DFT results

- GaAlWO6 (space group P-31c), on the lattice of InAlWO6: HISS calculated band-gap energy 4.25 eV
- CaBi2HfO6 (space group R3): MN15 calculated lowest direct band-gap energy E$_{dir}$ 6.074 eV
- rhombohedral MgLa$_2$SnO$_6$ (space group #148): r²SCAN atomic volume 12.9 A^3/atom
- trigonal CaAu$_2$AgZn$_2$ (space group #164), -2% (0001) biaxial strain: BEEF-vdW atomic volume 20.1 A^3/atom
- ZrTa2GaC2 (space group P63mc): MACE-MPA-0 (machine-learned potential) arithmetic mean of the Voigt and Reuss shear moduli 113.3 GPa, VRH Young's modulus 285.2 GPa, stiffness matrix element C11 361.3 GPa, stiffness matrix element C12 121.4 GPa, stiffness matrix element C13 133.9 GPa, stiffness matrix element C33 278.6 GPa
- orthorhombic Ag$_2$B (space group #71): r2SCAN+SOC density of states within about 0.4 eV of the Fermi energy 0.405 states/eV per atom
- orthorhombic Mg$_2$ZnCu$_2$O$_5$ (space group #44): TM (remark: doubtful: the cell isn't fully relaxed) formation energy per atom -1.46 eV per atom
- CaZn7O8 (space group P3m1): r²SCAN (remark: without LO-TO splitting) top zone-centre optical mode 558 1/cm
- tetragonal BaCuSn (space group #129): PET-OMat-S (machine-learned potential) atomic volume 29.3 A^3/atom
- Cd4ZnSTe4 (space group R3m): PET-MAD-S 1.6+D3(BJ) (machine-learned potential) atomic volume 31.1 A^3/atom
- Fe2NiPd (space group Cmmm): GGA-PBEsol atomic volume 12.1 A^3/atom
- monoclinic K$_5$InO$_4$ (space group #10): GGA-PBEsol bulk modulus 7 GPa
- Pb6S5Se (space group C2/m): r²SCAN atomic volume 27.1 A^3/atom
- tetragonal Rb$_2$AsF$_5$ (space group #107): GGA-PBEsol (remark: doubtful) electron effective mass m* 3.49 m₀
- trigonal BaInSiH (space group #156): GGA-PBEsol arithmetic mean of the Voigt and Reuss shear moduli 35.15 GPa, VRH Young's modulus 84.19 GPa, stiffness matrix element C11 121.5 GPa, stiffness matrix element C12 32.91 GPa, stiffness matrix element C13 24.44 GPa
- triclinic H$_2$InIBr$_4$ (space group #1): HSE06+D3(BJ) atomic volume 29.5 A^3/atom